First-principles data

| formula | space group | functional | Im ε_inter at ħω = 3 eV | Im ε_inter at ħω = 5 eV |
|---|---|---|---|---|
| cubic ordered Mg0.5Zn0.5Ni2 | F-43m | DFT-r2SCAN | 8.3 | 7.2 |